Relaxed structures from a DFT study of the etch step (*N)2(*NH)Si(OH) + H2O(g) → (*N)2Si(OH)2···*NH2 (H2O adding across the Si-N back bond (to *NH)) on amorphous Si3N4 with 4.3 NH2 and 4.3 NH per nm²

They can include metastable forms, forms that only their symmetry keeps from distorting, and reference structures, such as a clean host or a free molecule. Many lattices were held, and may come from another functional. Learned potentials proposed many of the starting structures, and made any amorphous part.

A slab (29 H, 45 N, 2 O and 31 Si atoms), relaxed in r2SCAN+rVV10 with the first 39 atoms held:
107
Lattice="10.7284 0 0 0.5929 10.8538 0 0 0 22.5" pbc="T T F"
H 2.188 4.547 6
H 5.754 2.33 6.18
H 10.494 4.261 6.169
H 3.997 7.335 6.398
H 6.981 8.052 6.418
H 3.483 2.948 6.589
H 6.258 10.457 6.727
H 5.228 4.859 6.786
Si 1.007 4.577 6.898
H 1.956 8.568 7.009
H 10.335 1.802 7.179
N 3.734 6.919 7.282
Si 5.192 1.868 7.478
N 3.711 2.662 7.536
N 8.811 6.255 7.483
H 2.967 10.382 7.474
N 5.474 0.144 7.553
H 8.732 0.884 7.606
H 11.187 8.916 7.608
N 0.959 6.191 7.706
Si 7.428 7.49 7.714
N 8.138 0.096 7.828
Si 4.791 5.75 7.882
Si 2.231 7.385 7.867
N 10.335 8.554 8.019
N 1.193 3.546 8.275
Si 10.277 6.88 8.401
N 3.258 10.443 8.433
Si 10.619 2.415 8.501
N 6.178 6.616 8.522
Si 6.697 0.455 8.707
N 6.376 2.136 8.839
Si 2.889 3.427 8.774
Si 9.291 9.658 8.783
Si 8.696 4.95 8.914
N 7.897 8.588 8.904
N 9.094 3.269 8.985
N 3.942 4.813 9.137
N 2.371 7.853 9.543
Si 2.256 0.795 9.617
N 0.532 1.14 9.573
Si 3.484 9.26 9.633
Si 7.501 3.034 9.82
N 9.806 5.957 9.786
N 7.268 4.739 9.875
N 3.077 2.262 9.997
N 4.977 8.631 10.022
Si 6.638 8.901 10.043
Si 6.429 6.201 10.219
N 9.63 10.511 10.319
N 7.087 10.524 10.354
Si 3.92 5.096 10.826
N 3.415 10.56 10.807
Si 10.509 0.26 10.9
Si 1.956 7.065 11.103
N 7.059 7.579 11.088
N 5.012 6.283 11.242
N 2.289 5.341 11.262
N 7.8 2.472 11.432
Si 10.024 5.743 11.449
Si 8.401 10.298 11.51
Si 3.645 2.448 11.624
N 4.629 3.795 11.632
Si 4.695 7.935 11.633
N 0.957 9.676 11.607
N 10.524 4.115 11.837
N 11.102 7.047 11.768
N 3.023 7.986 12.149
N 4.747 1.264 12.211
Si 4.377 10.698 12.248
N 10.449 1.342 12.288
Si 9.431 2.783 12.259
Si 1.467 4.263 12.398
Si 10.624 8.57 12.426
N 8.948 8.853 12.377
Si 6.441 1.783 12.48
N 8.683 5.989 12.481
N 2.208 2.685 12.57
H 4.979 4.054 12.55
Si 7.899 7.493 12.572
N 5.266 9.268 12.599
Si 2.136 9.364 12.839
N 7.283 0.334 12.895
Si 1.264 1.393 13.23
H 8.663 5.381 13.291
N 2.946 10.826 13.313
H 7.983 0.361 13.63
H 5.472 9.136 13.584
O 6.28 2.807 13.75
N 8.964 3.192 13.906
H 7.101 3.324 13.894
N 1.611 4.98 13.947
N 0.844 8.829 13.876
H 1.382 5.955 14.071
N 7.096 7.476 14.07
H 9.769 3.6 14.377
H 6.853 10.546 14.356
H 8.697 2.403 14.487
H 6.731 6.621 14.46
H 0.918 8.198 14.661
H 6.955 8.271 14.677
N 0.792 1.838 14.833
H 1.42 4.425 14.769
H 0.076 1.239 15.231
O 6.459 10.222 15.194
H 5.253 0.06 15.463
H 1.58 1.823 15.473

A slab (29 H, 45 N, 2 O and 31 Si atoms), relaxed in r2SCAN+rVV10 with the first 39 atoms held:
107
Lattice="10.7284 0 0 0.5929 10.8538 0 0 0 22.5" pbc="T T F"
H 2.188 4.547 6
H 5.754 2.33 6.18
H 10.494 4.261 6.169
H 3.997 7.335 6.398
H 6.981 8.052 6.418
H 3.483 2.948 6.589
H 6.258 10.457 6.727
H 5.228 4.859 6.786
Si 1.007 4.577 6.898
H 1.956 8.568 7.009
H 10.335 1.802 7.179
N 3.734 6.919 7.282
Si 5.192 1.868 7.478
N 3.711 2.662 7.536
N 8.811 6.255 7.483
H 2.967 10.382 7.474
N 5.474 0.144 7.553
H 8.732 0.884 7.606
H 11.187 8.916 7.608
N 0.959 6.191 7.706
Si 7.428 7.49 7.714
N 8.138 0.096 7.828
Si 4.791 5.75 7.882
Si 2.231 7.385 7.867
N 10.335 8.554 8.019
N 1.193 3.546 8.275
Si 10.277 6.88 8.401
N 3.258 10.443 8.433
Si 10.619 2.415 8.501
N 6.178 6.616 8.522
Si 6.697 0.455 8.707
N 6.376 2.136 8.839
Si 2.889 3.427 8.774
Si 9.291 9.658 8.783
Si 8.696 4.95 8.914
N 7.897 8.588 8.904
N 9.094 3.269 8.985
N 3.942 4.813 9.137
N 2.371 7.853 9.543
Si 2.234 0.789 9.616
N 0.516 1.132 9.563
Si 3.468 9.256 9.632
Si 7.531 3.027 9.799
N 9.806 5.944 9.781
N 7.259 4.728 9.873
N 3.062 2.243 10
N 4.96 8.634 10.048
Si 6.629 8.889 10.046
Si 6.422 6.187 10.215
N 9.61 10.567 10.325
N 7.051 10.526 10.358
Si 3.943 5.06 10.846
N 3.327 10.531 10.818
Si 10.511 0.278 10.917
Si 1.944 7.059 11.093
N 7.067 7.56 11.068
N 2.319 5.352 11.284
N 5.016 6.269 11.252
N 8.043 2.517 11.373
Si 10.043 5.736 11.446
Si 8.36 10.395 11.476
Si 3.628 2.418 11.638
N 4.638 3.735 11.604
Si 4.653 7.91 11.645
N 0.892 9.67 11.626
N 11.074 7.075 11.71
N 10.606 4.145 11.853
H 7.289 2.747 12.04
N 2.978 7.976 12.171
N 4.531 1.157 12.346
N 10.501 1.353 12.295
Si 9.537 2.828 12.284
Si 4.208 10.608 12.297
Si 1.518 4.286 12.438
Si 10.543 8.568 12.394
N 8.862 8.923 12.378
H 5.175 3.864 12.469
N 8.719 6.018 12.498
N 2.209 2.686 12.601
Si 7.879 7.493 12.551
N 5.22 9.237 12.626
Si 2.026 9.311 12.882
N 7.327 0.434 13.035
H 8.079 1.091 13.314
Si 1.257 1.399 13.264
H 8.684 5.378 13.287
N 2.826 10.753 13.379
Si 5.767 1.38 13.505
H 5.384 9.058 13.61
H 7.987 10.535 13.724
O 6.169 2.861 13.754
N 8.88 3.062 13.842
N 0.724 8.755 13.881
H 7.869 3.136 14.024
N 1.69 5.044 13.965
H 1.662 6.053 13.993
N 7.021 7.492 14.038
H 6.801 6.611 14.481
H 9.487 3.074 14.647
H 0.778 8.068 14.619
H 7.15 8.223 14.72
O 5.457 0.377 14.792
N 0.767 1.911 14.841
H 1.238 4.634 14.77
H 4.678 0.603 15.307
H 0.131 1.276 15.311
H 1.544 2.102 15.464

A slab (29 H, 45 N, 2 O and 31 Si atoms), relaxed in r2SCAN+rVV10 with the first 39 atoms held:
107
Lattice="10.7284 0 0 0.5929 10.8538 0 0 0 22.5" pbc="T T F"
H 2.188 4.547 6
H 5.754 2.33 6.18
H 10.494 4.261 6.169
H 3.997 7.335 6.398
H 6.981 8.052 6.418
H 3.483 2.948 6.589
H 6.258 10.457 6.727
H 5.228 4.859 6.786
Si 1.007 4.577 6.898
H 1.956 8.568 7.009
H 10.335 1.802 7.179
N 3.734 6.919 7.282
Si 5.192 1.868 7.478
N 3.711 2.662 7.536
N 8.811 6.255 7.483
H 2.967 10.382 7.474
N 5.474 0.144 7.553
H 8.732 0.884 7.606
H 11.187 8.916 7.608
N 0.959 6.191 7.706
Si 7.428 7.49 7.714
N 8.138 0.096 7.828
Si 4.791 5.75 7.882
Si 2.231 7.385 7.867
N 10.335 8.554 8.019
N 1.193 3.546 8.275
Si 10.277 6.88 8.401
N 3.258 10.443 8.433
Si 10.619 2.415 8.501
N 6.178 6.616 8.522
Si 6.697 0.455 8.707
N 6.376 2.136 8.839
Si 2.889 3.427 8.774
Si 9.291 9.658 8.783
Si 8.696 4.95 8.914
N 7.897 8.588 8.904
N 9.094 3.269 8.985
N 3.942 4.813 9.137
N 2.371 7.853 9.543
Si 2.263 0.796 9.619
N 0.542 1.145 9.567
Si 3.485 9.262 9.629
Si 7.502 3.024 9.828
N 9.801 5.954 9.786
N 7.273 4.736 9.892
N 3.084 2.261 9.994
N 4.978 8.627 10.003
Si 6.638 8.913 10.039
Si 6.426 6.198 10.22
N 7.094 10.53 10.337
N 9.641 10.536 10.312
Si 3.92 5.095 10.827
N 3.421 10.557 10.81
Si 10.521 0.282 10.9
Si 1.958 7.067 11.096
N 7.041 7.589 11.098
N 5.01 6.286 11.249
N 2.295 5.348 11.283
N 7.8 2.423 11.43
Si 10.026 5.746 11.452
Si 8.414 10.36 11.499
Si 3.642 2.452 11.625
N 4.633 3.794 11.618
Si 4.694 7.946 11.616
N 0.96 9.695 11.608
N 11.095 7.068 11.719
N 10.511 4.117 11.853
N 3.024 7.987 12.15
N 4.731 1.27 12.229
N 10.465 1.353 12.283
Si 9.424 2.768 12.281
Si 4.365 10.708 12.268
Si 1.451 4.268 12.405
Si 10.628 8.577 12.387
N 8.954 8.887 12.358
Si 6.427 1.786 12.508
H 5.03 4.033 12.523
N 8.701 6.028 12.5
Si 7.918 7.529 12.548
N 2.207 2.696 12.561
N 5.259 9.279 12.59
Si 2.133 9.368 12.835
N 7.344 0.392 12.913
Si 1.264 1.414 13.249
H 8.652 5.413 13.302
N 2.929 10.83 13.319
H 5.675 9.087 13.497
H 7.577 10.602 13.612
O 6.25 2.869 13.722
N 8.933 3.16 13.917
H 7.118 3.294 13.918
N 1.462 5.051 13.945
N 0.843 8.778 13.866
H 2.138 5.796 14.056
N 7.084 7.678 14.058
H 8.792 0.144 14.333
H 9.697 3.634 14.394
H 6.585 6.872 14.413
H 8.745 2.334 14.484
H 0.965 7.998 14.503
H 1.48 4.434 14.747
N 0.787 1.887 14.828
H 7.639 8.081 14.804
H 10.496 10.096 14.851
H 10.74 1.336 15.201
O 9.853 10.771 15.155
H 1.551 1.862 15.495

A slab (29 H, 45 N, 2 O and 31 Si atoms), relaxed in r2SCAN+rVV10 with the first 39 atoms held:
107
Lattice="10.7284 0 0 0.5929 10.8538 0 0 0 22.5" pbc="T T F"
H 2.188 4.547 6
H 5.754 2.33 6.18
H 10.494 4.261 6.169
H 3.997 7.335 6.398
H 6.981 8.052 6.418
H 3.483 2.948 6.589
H 6.258 10.457 6.727
H 5.228 4.859 6.786
Si 1.007 4.577 6.898
H 1.956 8.568 7.009
H 10.335 1.802 7.179
N 3.734 6.919 7.282
Si 5.192 1.868 7.478
N 3.711 2.662 7.536
N 8.811 6.255 7.483
H 2.967 10.382 7.474
N 5.474 0.144 7.553
H 8.732 0.884 7.606
H 11.187 8.916 7.608
N 0.959 6.191 7.706
Si 7.428 7.49 7.714
N 8.138 0.096 7.828
Si 4.791 5.75 7.882
Si 2.231 7.385 7.867
N 10.335 8.554 8.019
N 1.193 3.546 8.275
Si 10.277 6.88 8.401
N 3.258 10.443 8.433
Si 10.619 2.415 8.501
N 6.178 6.616 8.522
Si 6.697 0.455 8.707
N 6.376 2.136 8.839
Si 2.889 3.427 8.774
Si 9.291 9.658 8.783
Si 8.696 4.95 8.914
N 7.897 8.588 8.904
N 9.094 3.269 8.985
N 3.942 4.813 9.137
N 2.371 7.853 9.543
Si 2.264 0.797 9.619
N 0.542 1.142 9.561
Si 3.485 9.263 9.63
Si 7.503 3.023 9.831
N 9.797 5.965 9.786
N 7.276 4.737 9.898
N 3.078 2.266 10.003
N 4.978 8.627 10.001
Si 6.637 8.914 10.039
Si 6.424 6.199 10.219
N 7.096 10.53 10.337
N 9.644 10.535 10.312
Si 3.922 5.092 10.827
N 3.424 10.558 10.808
Si 10.528 0.276 10.899
Si 1.963 7.059 11.101
N 7.036 7.59 11.1
N 5.008 6.286 11.248
N 2.295 5.336 11.278
N 7.806 2.417 11.43
Si 10.017 5.744 11.445
Si 8.418 10.358 11.498
Si 3.648 2.457 11.632
N 4.645 3.794 11.615
Si 4.695 7.947 11.615
N 0.958 9.676 11.594
N 10.5 4.117 11.827
N 11.103 7.044 11.757
N 3.026 7.988 12.145
N 4.734 1.271 12.234
N 10.49 1.347 12.279
Si 9.437 2.749 12.277
Si 4.365 10.711 12.271
Si 1.43 4.25 12.388
Si 10.629 8.572 12.393
N 8.956 8.879 12.354
Si 6.434 1.781 12.513
H 5.051 4.035 12.515
N 8.712 6.036 12.513
N 2.222 2.717 12.587
Si 7.913 7.53 12.551
N 5.258 9.282 12.588
Si 2.137 9.371 12.823
N 7.352 0.387 12.912
H 8.559 5.357 13.248
Si 1.289 1.422 13.292
N 2.924 10.826 13.309
H 5.676 9.094 13.495
H 7.603 10.601 13.623
O 6.27 2.867 13.724
N 8.965 3.164 13.915
H 7.151 3.262 13.932
N 0.845 8.803 13.864
N 1.34 4.885 14.004
H 0.98 5.831 14.069
N 7.074 7.682 14.056
H 9.703 3.723 14.339
H 8.808 0.177 14.353
H 6.547 6.89 14.403
H 8.858 2.35 14.52
H 2.21 4.837 14.525
H 0.974 8.097 14.578
H 7.627 8.071 14.811
N 0.912 1.836 14.89
H 10.504 10.123 14.86
H 0.953 2.812 15.145
O 9.85 10.779 15.177
H 0.17 1.333 15.364

A slab (29 H, 45 N, 2 O and 31 Si atoms), relaxed in r2SCAN+rVV10 with the first 39 atoms held:
107
Lattice="10.7284 0 0 0.5929 10.8538 0 0 0 22.5" pbc="T T F"
H 2.188 4.547 6
H 5.754 2.33 6.18
H 10.494 4.261 6.169
H 3.997 7.335 6.398
H 6.981 8.052 6.418
H 3.483 2.948 6.589
H 6.258 10.457 6.727
H 5.228 4.859 6.786
Si 1.007 4.577 6.898
H 1.956 8.568 7.009
H 10.335 1.802 7.179
N 3.734 6.919 7.282
Si 5.192 1.868 7.478
N 3.711 2.662 7.536
N 8.811 6.255 7.483
H 2.967 10.382 7.474
N 5.474 0.144 7.553
H 8.732 0.884 7.606
H 11.187 8.916 7.608
N 0.959 6.191 7.706
Si 7.428 7.49 7.714
N 8.138 0.096 7.828
Si 4.791 5.75 7.882
Si 2.231 7.385 7.867
N 10.335 8.554 8.019
N 1.193 3.546 8.275
Si 10.277 6.88 8.401
N 3.258 10.443 8.433
Si 10.619 2.415 8.501
N 6.178 6.616 8.522
Si 6.697 0.455 8.707
N 6.376 2.136 8.839
Si 2.889 3.427 8.774
Si 9.291 9.658 8.783
Si 8.696 4.95 8.914
N 7.897 8.588 8.904
N 9.094 3.269 8.985
N 3.942 4.813 9.137
N 2.371 7.853 9.543
Si 2.259 0.793 9.62
N 0.54 1.149 9.572
Si 3.484 9.26 9.628
Si 7.494 3.031 9.834
N 9.803 5.952 9.781
N 7.271 4.74 9.888
N 3.083 2.26 9.995
N 4.977 8.624 10.002
Si 6.637 8.913 10.039
Si 6.429 6.201 10.219
N 7.097 10.53 10.339
N 9.642 10.539 10.312
Si 3.929 5.092 10.824
N 3.417 10.553 10.81
Si 10.515 0.295 10.911
Si 1.967 7.065 11.096
N 7.037 7.591 11.102
N 2.314 5.348 11.291
N 5.016 6.281 11.252
Si 10.04 5.742 11.446
N 7.762 2.46 11.46
Si 8.422 10.333 11.498
Si 3.644 2.447 11.621
N 4.649 3.783 11.608
Si 4.7 7.943 11.617
N 0.957 9.708 11.619
N 11.102 7.072 11.695
N 10.539 4.109 11.821
N 3.028 7.992 12.147
N 4.724 1.257 12.23
N 10.457 1.372 12.292
Si 9.413 2.802 12.314
Si 4.355 10.697 12.269
Si 1.454 4.271 12.399
Si 10.635 8.568 12.38
N 8.961 8.867 12.351
Si 6.438 1.746 12.49
H 5.072 4.057 12.487
N 8.721 6.014 12.496
Si 7.932 7.504 12.545
N 2.223 2.699 12.574
N 5.255 9.276 12.594
Si 2.13 9.366 12.841
N 7.358 0.371 12.898
Si 1.257 1.422 13.247
H 8.66 5.33 13.253
N 2.923 10.833 13.325
H 5.727 9.091 13.475
H 7.699 10.609 13.662
O 6.237 2.77 13.787
N 8.948 3.296 13.887
N 1.461 5.083 13.922
N 0.845 8.757 13.865
H 2.237 5.71 14.091
N 7.086 7.671 14.05
H 5.432 2.554 14.27
H 8.083 2.983 14.303
H 8.923 0.315 14.392
H 6.594 6.855 14.397
H 0.975 7.955 14.473
H 9.714 3.256 14.552
H 1.271 4.517 14.74
N 0.763 1.906 14.821
H 7.664 8.041 14.797
H 10.484 10.074 14.837
H 10.748 1.316 15.209
O 9.893 10.772 15.193
H 1.525 1.948 15.49

A slab (29 H, 45 N, 2 O and 31 Si atoms), relaxed in r2SCAN+rVV10 with the first 39 atoms held:
107
Lattice="10.7284 0 0 0.5929 10.8538 0 0 0 22.5" pbc="T T F"
H 2.188 4.547 6
H 5.754 2.33 6.18
H 10.494 4.261 6.169
H 3.997 7.335 6.398
H 6.981 8.052 6.418
H 3.483 2.948 6.589
H 6.258 10.457 6.727
H 5.228 4.859 6.786
Si 1.007 4.577 6.898
H 1.956 8.568 7.009
H 10.335 1.802 7.179
N 3.734 6.919 7.282
Si 5.192 1.868 7.478
N 3.711 2.662 7.536
N 8.811 6.255 7.483
H 2.967 10.382 7.474
N 5.474 0.144 7.553
H 8.732 0.884 7.606
H 11.187 8.916 7.608
N 0.959 6.191 7.706
Si 7.428 7.49 7.714
N 8.138 0.096 7.828
Si 4.791 5.75 7.882
Si 2.231 7.385 7.867
N 10.335 8.554 8.019
N 1.193 3.546 8.275
Si 10.277 6.88 8.401
N 3.258 10.443 8.433
Si 10.619 2.415 8.501
N 6.178 6.616 8.522
Si 6.697 0.455 8.707
N 6.376 2.136 8.839
Si 2.889 3.427 8.774
Si 9.291 9.658 8.783
Si 8.696 4.95 8.914
N 7.897 8.588 8.904
N 9.094 3.269 8.985
N 3.942 4.813 9.137
N 2.371 7.853 9.543
Si 2.261 0.796 9.615
N 0.539 1.14 9.566
Si 3.483 9.26 9.627
Si 7.498 3.029 9.826
N 9.803 5.959 9.79
N 7.273 4.739 9.891
N 3.083 2.261 9.994
N 4.978 8.629 9.997
Si 6.638 8.916 10.039
Si 6.423 6.199 10.216
N 7.1 10.531 10.343
N 9.644 10.516 10.317
Si 3.912 5.098 10.826
N 3.418 10.557 10.805
Si 10.524 0.265 10.9
Si 1.956 7.07 11.102
N 7.037 7.589 11.097
N 5.008 6.286 11.245
N 2.281 5.346 11.258
N 7.789 2.437 11.43
Si 10.03 5.744 11.456
Si 8.422 10.341 11.513
Si 3.642 2.455 11.624
N 4.627 3.8 11.625
Si 4.695 7.945 11.612
N 0.966 9.68 11.611
N 11.101 7.057 11.763
N 10.51 4.114 11.852
N 3.029 7.993 12.142
N 4.735 1.27 12.222
Si 4.377 10.704 12.245
N 10.471 1.347 12.276
Si 9.425 2.76 12.271
Si 1.461 4.267 12.402
Si 10.633 8.58 12.427
N 8.954 8.869 12.381
Si 6.436 1.767 12.502
H 4.99 4.053 12.539
N 8.713 6.027 12.512
Si 7.91 7.517 12.547
N 2.207 2.696 12.562
N 5.262 9.28 12.579
Si 2.143 9.367 12.842
N 7.371 0.396 12.901
Si 1.261 1.413 13.235
H 8.576 5.353 13.255
N 2.949 10.835 13.317
H 5.741 9.116 13.461
H 7.798 10.67 13.713
O 6.224 2.816 13.753
N 8.926 3.123 13.914
N 1.62 4.99 13.945
N 0.856 8.821 13.877
H 7.073 3.263 13.968
N 7.024 7.643 14.033
H 1.382 5.963 14.072
H 6.393 6.886 14.27
H 8.687 2.268 14.413
H 9.715 3.516 14.422
H 0.946 8.181 14.653
N 0.822 1.882 14.832
H 1.451 4.433 14.77
H 7.59 7.86 14.845
H 3.513 0.807 14.911
H 4.529 1.953 14.986
H 0.144 1.28 15.285
H 1.644 1.944 15.431
O 3.909 1.444 15.527

A slab (29 H, 45 N, 2 O and 31 Si atoms), relaxed in r2SCAN+rVV10 with the first 39 atoms held:
107
Lattice="10.7284 0 0 0.5929 10.8538 0 0 0 22.5" pbc="T T F"
H 2.188 4.547 6
H 5.754 2.33 6.18
H 10.494 4.261 6.169
H 3.997 7.335 6.398
H 6.981 8.052 6.418
H 3.483 2.948 6.589
H 6.258 10.457 6.727
H 5.228 4.859 6.786
Si 1.007 4.577 6.898
H 1.956 8.568 7.009
H 10.335 1.802 7.179
N 3.734 6.919 7.282
Si 5.192 1.868 7.478
N 3.711 2.662 7.536
N 8.811 6.255 7.483
H 2.967 10.382 7.474
N 5.474 0.144 7.553
H 8.732 0.884 7.606
H 11.187 8.916 7.608
N 0.959 6.191 7.706
Si 7.428 7.49 7.714
N 8.138 0.096 7.828
Si 4.791 5.75 7.882
Si 2.231 7.385 7.867
N 10.335 8.554 8.019
N 1.193 3.546 8.275
Si 10.277 6.88 8.401
N 3.258 10.443 8.433
Si 10.619 2.415 8.501
N 6.178 6.616 8.522
Si 6.697 0.455 8.707
N 6.376 2.136 8.839
Si 2.889 3.427 8.774
Si 9.291 9.658 8.783
Si 8.696 4.95 8.914
N 7.897 8.588 8.904
N 9.094 3.269 8.985
N 3.942 4.813 9.137
N 2.371 7.853 9.543
Si 2.212 0.773 9.627
N 0.487 1.077 9.585
Si 3.514 9.248 9.628
Si 7.543 2.992 9.778
N 9.824 5.942 9.772
N 7.297 4.709 9.946
N 3.06 2.23 10.003
N 5.033 8.66 10.064
Si 6.728 8.96 10.146
Si 6.469 6.215 10.212
N 7.026 10.667 10.3
N 9.59 10.41 10.41
Si 3.975 5.041 10.847
N 3.305 10.506 10.834
Si 10.526 0.102 10.959
Si 1.943 7.008 11.111
N 7.161 7.578 11.123
N 8.139 2.133 11.16
Si 7.733 0.412 11.252
N 2.338 5.287 11.289
N 5.065 6.255 11.253
Si 10.03 5.633 11.418
Si 3.654 2.376 11.642
N 4.652 3.708 11.616
Si 4.685 7.901 11.636
N 10.578 4.005 11.703
N 11.085 6.919 11.829
N 0.853 9.517 11.78
Si 9.56 2.64 12.145
N 3.021 7.915 12.152
N 10.538 1.222 12.31
Si 4.223 10.584 12.308
N 4.565 1.13 12.37
H 5.266 3.826 12.416
Si 1.46 4.173 12.363
N 8.692 5.774 12.474
N 2.214 2.623 12.593
N 5.222 9.216 12.623
H 8.153 4.944 12.68
Si 7.843 7.241 12.66
Si 10.627 8.357 12.673
N 7.285 0.229 12.918
Si 2.105 9.222 12.938
N 8.994 8.416 13.082
Si 1.289 1.317 13.31
H 8.58 9.329 13.29
N 2.861 10.698 13.405
H 8.062 0.442 13.545
Si 5.887 1.126 13.474
H 5.544 9.071 13.574
O 6.258 2.667 13.838
N 8.943 3.001 13.759
H 7.249 2.853 13.857
H 5.99 6.374 13.862
N 6.691 7.101 13.933
N 1.315 4.769 13.99
N 0.962 8.583 14.034
H 9.251 3.917 14.078
H 0.933 5.705 14.067
H 9.353 2.34 14.422
H 2.185 4.735 14.512
O 5.44 0.283 14.816
H 1.114 7.941 14.796
N 0.809 1.713 14.91
H 7.072 7.116 14.87
H 0.902 2.683 15.187
H 4.687 0.64 15.295
H 1.09 1.081 15.646

A slab (29 H, 45 N, 2 O and 31 Si atoms), relaxed in r2SCAN+rVV10 with the first 39 atoms held:
107
Lattice="10.7284 0 0 0.5929 10.8538 0 0 0 22.5" pbc="T T F"
H 2.188 4.547 6
H 5.754 2.33 6.18
H 10.494 4.261 6.169
H 3.997 7.335 6.398
H 6.981 8.052 6.418
H 3.483 2.948 6.589
H 6.258 10.457 6.727
H 5.228 4.859 6.786
Si 1.007 4.577 6.898
H 1.956 8.568 7.009
H 10.335 1.802 7.179
N 3.734 6.919 7.282
Si 5.192 1.868 7.478
N 3.711 2.662 7.536
N 8.811 6.255 7.483
H 2.967 10.382 7.474
N 5.474 0.144 7.553
H 8.732 0.884 7.606
H 11.187 8.916 7.608
N 0.959 6.191 7.706
Si 7.428 7.49 7.714
N 8.138 0.096 7.828
Si 4.791 5.75 7.882
Si 2.231 7.385 7.867
N 10.335 8.554 8.019
N 1.193 3.546 8.275
Si 10.277 6.88 8.401
N 3.258 10.443 8.433
Si 10.619 2.415 8.501
N 6.178 6.616 8.522
Si 6.697 0.455 8.707
N 6.376 2.136 8.839
Si 2.889 3.427 8.774
Si 9.291 9.658 8.783
Si 8.696 4.95 8.914
N 7.897 8.588 8.904
N 9.094 3.269 8.985
N 3.942 4.813 9.137
N 2.371 7.853 9.543
Si 2.213 0.773 9.63
N 0.486 1.08 9.598
Si 3.516 9.247 9.626
Si 7.543 2.991 9.777
N 9.831 5.935 9.77
N 3.059 2.232 10.007
N 7.298 4.71 9.95
N 5.034 8.657 10.06
Si 6.728 8.959 10.146
Si 6.467 6.216 10.209
N 7.024 10.667 10.3
N 9.586 10.408 10.412
Si 3.975 5.041 10.848
N 3.312 10.505 10.83
Si 10.518 0.101 10.963
Si 1.945 7.012 11.107
N 7.162 7.575 11.121
N 8.139 2.135 11.16
Si 7.729 0.412 11.252
N 2.339 5.295 11.285
N 5.067 6.254 11.252
Si 10.046 5.624 11.418
Si 3.655 2.375 11.648
N 4.651 3.709 11.622
Si 4.687 7.899 11.634
N 10.599 3.991 11.692
N 11.087 6.924 11.825
N 0.857 9.519 11.777
Si 9.558 2.649 12.149
N 3.023 7.919 12.148
N 10.514 1.211 12.336
Si 4.233 10.58 12.299
N 4.571 1.127 12.367
H 5.225 3.845 12.448
Si 1.485 4.189 12.378
H 8.057 4.968 12.452
N 8.692 5.759 12.463
N 2.212 2.613 12.601
N 5.23 9.213 12.616
Si 7.849 7.236 12.655
Si 10.631 8.358 12.671
N 7.289 0.224 12.919
Si 2.113 9.226 12.933
N 9.001 8.405 13.086
Si 1.286 1.313 13.283
H 8.585 9.315 13.309
N 2.871 10.701 13.391
H 8.068 0.478 13.529
Si 5.887 1.113 13.478
H 5.552 9.069 13.567
N 8.917 3.04 13.746
O 6.261 2.644 13.866
H 7.258 2.813 13.885
H 9.008 4.039 13.929
N 1.518 4.906 13.94
H 5.976 6.391 13.855
N 6.695 7.101 13.926
H 1.245 5.878 13.995
N 0.965 8.596 14.033
H 9.504 2.588 14.449
H 1.099 4.376 14.694
O 5.437 0.247 14.807
H 1.114 7.964 14.805
N 0.783 1.782 14.876
H 7.076 7.103 14.863
H 4.692 0.602 15.3
H 0.337 1.028 15.391
H 1.546 2.128 15.45

A slab (29 H, 45 N, 2 O and 31 Si atoms), relaxed in r2SCAN+rVV10 with the first 39 atoms held:
107
Lattice="10.7284 0 0 0.5929 10.8538 0 0 0 22.5" pbc="T T F"
H 2.188 4.547 6
H 5.754 2.33 6.18
H 10.494 4.261 6.169
H 3.997 7.335 6.398
H 6.981 8.052 6.418
H 3.483 2.948 6.589
H 6.258 10.457 6.727
H 5.228 4.859 6.786
Si 1.007 4.577 6.898
H 1.956 8.568 7.009
H 10.335 1.802 7.179
N 3.734 6.919 7.282
Si 5.192 1.868 7.478
N 3.711 2.662 7.536
N 8.811 6.255 7.483
H 2.967 10.382 7.474
N 5.474 0.144 7.553
H 8.732 0.884 7.606
H 11.187 8.916 7.608
N 0.959 6.191 7.706
Si 7.428 7.49 7.714
N 8.138 0.096 7.828
Si 4.791 5.75 7.882
Si 2.231 7.385 7.867
N 10.335 8.554 8.019
N 1.193 3.546 8.275
Si 10.277 6.88 8.401
N 3.258 10.443 8.433
Si 10.619 2.415 8.501
N 6.178 6.616 8.522
Si 6.697 0.455 8.707
N 6.376 2.136 8.839
Si 2.889 3.427 8.774
Si 9.291 9.658 8.783
Si 8.696 4.95 8.914
N 7.897 8.588 8.904
N 9.094 3.269 8.985
N 3.942 4.813 9.137
N 2.371 7.853 9.543
Si 2.197 0.768 9.621
N 0.476 1.08 9.587
Si 3.512 9.245 9.624
Si 7.556 2.989 9.758
N 9.821 5.936 9.775
N 7.272 4.699 9.916
N 3.05 2.224 10.001
N 5.033 8.669 10.065
Si 6.728 8.96 10.147
Si 6.478 6.22 10.211
N 7.015 10.669 10.3
N 9.569 10.433 10.415
N 3.284 10.499 10.823
Si 3.96 5.059 10.855
Si 10.503 0.122 10.967
Si 1.942 7.024 11.112
N 7.168 7.58 11.119
N 8.093 2.155 11.172
N 5.063 6.264 11.229
Si 7.706 0.43 11.261
N 2.337 5.3 11.301
Si 10.029 5.639 11.432
H 5.577 3.575 11.487
Si 3.618 2.377 11.644
Si 4.685 7.903 11.636
N 4.604 3.742 11.734
N 10.59 4.013 11.747
N 11.086 6.943 11.81
N 0.84 9.538 11.779
N 3.018 7.933 12.15
Si 9.507 2.683 12.179
N 4.553 1.118 12.32
N 10.501 1.247 12.314
Si 4.203 10.576 12.281
Si 1.474 4.211 12.405
N 8.651 5.771 12.417
N 2.208 2.635 12.603
N 5.221 9.223 12.618
Si 7.842 7.235 12.661
Si 10.612 8.37 12.665
N 7.255 0.286 12.938
Si 2.093 9.242 12.935
H 8.574 5.016 13.103
N 8.979 8.438 13.079
Si 1.255 1.34 13.273
H 8.583 9.348 13.32
N 2.853 10.726 13.386
H 8.03 0.582 13.538
Si 5.804 1.069 13.492
H 5.518 3.272 13.518
H 5.496 9.069 13.581
N 8.821 3.118 13.684
H 7.855 2.939 13.936
H 6.045 6.329 13.921
N 6.695 7.105 13.939
O 6.028 2.61 14.019
N 1.555 4.934 13.96
H 1.297 5.91 14.021
N 0.948 8.603 14.03
H 9.443 3.214 14.474
H 1.158 4.404 14.724
O 5.392 0.172 14.806
N 0.737 1.868 14.835
H 1.094 7.978 14.807
H 7.041 7.247 14.878
H 4.666 0.524 15.329
H 10.762 1.278 15.265
H 1.489 2.001 15.502
